Calculated properties

Formula & Symmetry & Case & Functional & Remark & Result \\
\hline
zirconia & P42/nmc, no. 137 & H interstitial & HSE06 & - & d_NN(H–O) at q = +1 1.00 Å; d_NN(H–Zr) at q = -1 2.06 Å \\
corundum (alumina) & - & H interstitial & HSE06 & - & d_NN(H–O) at q = +1 1.00 Å; d_NN(H–Al) at q = -1 1.66 Å \\
trigonal lithium niobate & - & H interstitial & DD-RSH-CAM & - & d_NN(H–O) at q = +1 0.97 Å; d_NN(H–O) at q = 0 0.96 Å; d_NN(H–Nb) at q = -1 1.68 Å \\
rhombohedral YOF & R-3m & H on F's site & HSE06 & - & d_NN(H–O) at q = +2 0.97 Å; Δr(H) from the lattice site, q = +2 2.00 Å; d_NN(H–Y) at q = -1 2.34 Å; Δr(H) from the lattice site, q = -1 0.05 Å; d_NN(H–Y) at q = -2 2.30 Å; Δr(H) from the lattice site, q = -2 0.05 Å \\
cubic SrTiO3 & Pm-3m & interstitial H & HSE06 & - & d_NN(H–O) at q = +1 0.96 Å \\
B-tantalum pentoxide & - & H interstitial & HSE06 & - & d_NN(H–O) at q = +1 0.98 Å; d_NN(H–O) at q = 0 0.98 Å; d_NN(H–Ta) at q = -1 1.85 Å \\
anatase titanium dioxide & I41/amd, no. 141 & H interstitial & r2SCAN & - & d_NN(H–O) at q = +1 0.98 Å \\
ferroelectric lithium tantalate & R3c, no. 161 & H interstitial & DD-RSH-CAM & - & d_NN(H–O) at q = +1 0.97 Å; d_NN(H–Ta) at q = -1 1.71 Å \\
HfO2 & P42/nmc & interstitial H & HSE06 & this charge state isn't settled & d_NN(H–O) at q = +1 1.01 Å; d_NN(H–Hf) at q = -1 2.23 Å \\
ceria (CeO2) & Fm-3m, no. 225 & H atom occupying an O lattice site & r2SCAN & - & d_NN(H–O) at q = +3 0.96 Å; Δr(H) from the lattice site, q = +3 1.96 Å \\
A-lanthanum oxide & - & H interstitial & r2SCAN & - & d_NN(H–O) at q = +1 0.98 Å; d_NN(H–O) at q = -1 2.56 Å \\
rutile germanium dioxide & P42/mnm, no. 136 & H interstitial & HSE06 & - & d_NN(H–O) at q = +1 1.00 Å \\